Computed values

With PBEsol, we obtain for CaHfZrN3 (P3m1) (wavelength: 555, thickness: 200) an absolute reflectance anisotropy between polarizations at 555 nm of 7 points. Calculations on BePd₂S₃ (I-4m2, no. 119) with r2SCAN yield a volume per atom of 17.4 Å^3/atom. With r2SCAN, we obtain for LiZn₃ (P6₃/mmc, no. 194) an electrical resistivity at 300 K of 6.7 μΩ-cm. With r2SCAN, we obtain for Ni2RhIr2 (C2/m) a lowest zone-center optical phonon frequency of 151 1/cm and an ω_max(Γ) without LO-TO splitting of 240 1/cm. Calculations on Mg₂W₃O₈ (P6₃mc, no. 186) with r2SCAN, of the electrons alone, at long wavelengths yield a refractive index of 2.261 and a linear birefringence of 0.555. Calculations on ZnBeTe₂ (P-4m2, no. 115) (temperature: 300) with Boltzmann equation in PET-MAD, on a structure that the potential relaxed and DFT didn't yield a proportion of lattice thermal conductivity due to interband phonon tunnelling at 300 K (Boltzmann transport, machine-learned interatomic potential) of 0.41 %, a τ_4ph⁻¹/τ_tot⁻¹ for heat-carrying phonons at T = 300 K (machine-learned potential, Boltzmann equation) of 9.4 %, a Λ50 at 300 K (phonon BTE, MLIP) of 339.4 nm, a phonon thermal conductivity along a at 300 K from the BTE with MLIP force constants of 22.51 W m⁻¹ K⁻¹, a phononic thermal conductivity κph parallel to the crystallographic b axis at 300 K from the BTE with a machine learning potential (MLP) of 22.51 W m⁻¹ K⁻¹ and a c-axis lattice thermal conductivity at 300 K from the Boltzmann transport equation with a machine-learned potential of 15.64 W m⁻¹ K⁻¹. Calculations on K₂BaMo₂O₈ (R-3m, no. 166) (gap: G0W0) with G0W0@r2SCAN yield a minimum vertical gap from one-shot GW before the excitonic correction of 7.42 eV. Calculations on Ru₂Al₄Si (Pnma, no. 62) with r2SCAN yield a volume per atom of 15.2 Å^3/atom. Calculations on a (100)-oriented surface of Co₂Si (Pnma, no. 62) with r2SCAN yield a surface energy γ of 2.34 J/m². With r2SCAN+U, we obtain for HfW₂₄O₅₀ (P3, no. 143) a ρ_calc of 10.90 g/cm^3. Calculations on BaAu₂SnTe₄ (I222, no. 23) with r2SCAN yield a net magnetization of 0.00 μB per atom. With AMSET without the carriers' screening of phonons (r2SCAN's bands fitted to HSE06's, with spin-orbit coupling), we obtain for InWO₄ (C2/m, no. 12) (temperature: 600, bands: hse06, carriers: holes, doping: 19) an AMSET-predicted Seebeck coefficient α at nh = 10¹⁹ cm⁻³ and T = 600 K of 489 μV K⁻¹, a p-type PF_max (AMSET, 600 K) of 3.5 μW/(cm K²), a maximum p-type power factor along the best axis at 600 K from AMSET of 9.1 μW/(cm K²), an AMSET p-type PF_best/PF_worst at 600 K and the optimal doping for the best axis of 13.8 and a p-type zT_max at 600 K for an assumed κ_lat of 0.19. With r2SCAN+U+rVV10, we obtain for Mg₇MnO₆(AsO₄)₂ (P3, no. 143) a ρ_calc of 3.89 g/cm^3 and an energy relative to the most stable decomposition products of 98 meV atom⁻¹. With r2SCAN, we obtain for Zn3BeSe4 (P-43m) (temperature: 300) a maximum directional lattice thermal conductivity at 300 K from the Boltzmann transport equation with r2SCAN of 15.83 W m⁻¹ K⁻¹, an isotope-pure κph at T = 300 K, averaged over directions (BTE, r2SCAN) of 17.09 W m⁻¹ K⁻¹, a 4-phonon to total scattering rate ratio for heat-carrying modes (phonon BTE, r2SCAN, 300 K) of 13.4 %, a thermal-conductivity-weighted median phonon mean free path at 300 K from r2SCAN BTE calculations of 124.0 nm, a phononic thermal conductivity κph parallel to the crystallographic a axis at 300 K from the BTE at the r2SCAN level of 15.83 W m⁻¹ K⁻¹ and a b-axis κl at T = 300 K obtained by solving the BTE with the r²SCAN functional of 15.83 W m⁻¹ K⁻¹. Calculations on HfTi₃OsIr₃Sb₄ (R3m, no. 160) with r2SCAN yield a G of 58 GPa and an E of 156 GPa. Calculations on Cs₃YBi₂ (Ibam, no. 72) (temperature: 300) with Boltzmann equation in PET-MAD, on a structure that the potential relaxed and DFT didn't yield a proportion of lattice thermal conductivity due to interband phonon tunnelling at 300 K (Boltzmann transport, machine-learned interatomic potential) of 20.81 %, a τ_4ph⁻¹/τ_tot⁻¹ for heat-carrying phonons at T = 300 K (machine-learned potential, Boltzmann equation) of 20.0 %, a Λ50 at 300 K (phonon BTE, MLIP) of 4.5 nm, a phonon thermal conductivity along a at 300 K from the BTE with MLIP force constants of 0.19 W m⁻¹ K⁻¹, a phononic thermal conductivity κph parallel to the crystallographic b axis at 300 K from the BTE with a machine learning potential (MLP) of 0.23 W m⁻¹ K⁻¹ and a c-axis lattice thermal conductivity at 300 K from the Boltzmann transport equation with a machine-learned potential of 0.55 W m⁻¹ K⁻¹.